Simulation summary

Crystal	Space group	Functional	Remark	E$_{ads}$(dissociated H$_{2}$, adjacent fragments, RPBE) [eV]
(11$\bar{2}$0)-oriented CoCu$_{3}$Al$_{6}$ surface	P3m1, #156	RPBE	on (11−20), next to Co and Cu	-0.62